compound, symmetry, case, theory, remark, result
Ba4C2N4Br2ICl, "P1, no. 1", -, r2SCAN, -, volume 27.2 Å³ per atom
GaCoRuTa, "F-43m, no. 216", "+2% biaxial strain in the (111) plane, other dimensions held", LDA, -, density of states within about 0.2 eV of the Fermi level 0.671 states/eV per atom; mean Fermi velocity 2.542 10⁵ m/s; spin polarisation near the Fermi level 28.90 %; largest spin moment on one atom 0.663 μB; magnetocrystalline anisotropy (positive for an easy axis) 0.006 meV/atom; magnetocrystalline anisotropy per volume (positive for an easy axis) 0.074 MJ/m³
BiZrSr2O6, "P21/c, no. 14", +1.5% uniaxial strain along [010], PBEsol, -, volume 14.7 Å³ per atom
Cr6TiGe6, "P6/mmm, no. 191", -, r2SCAN, -, volume 13.5 Å³ per atom
RbCsH2, "P4/mmm, no. 123", +2.4% biaxial strain in the (110) plane, PBEsol, -, "energy relative to the unstrained cell 2.419 meV/atom; mean in-plane stress, positive in tension 0.696 GPa"
Lu2C, "P-3m1, no. 164", -, r2SCAN, doubtful, elastic constant C44 7.13 GPa
Ti2CaO4, "Cmcm, no. 63", +4.5% shear strain between [100] and [001], PBEsol, -, density of states within about 0.4 eV of the Fermi level 0.422 states/eV per atom; energy relative to the unstrained cell 6.489 meV/atom; shear stress 4.374 GPa
Nb3Ru5Ni4, Pmmm, -1% biaxial strain in the (100) plane, HSE06, -, "density of states within about 0.4 eV of the Fermi level 0.507 states/eV per atom; energy relative to the unstrained cell 3.501 meV/atom; mean in-plane stress, positive in tension -4.285 GPa"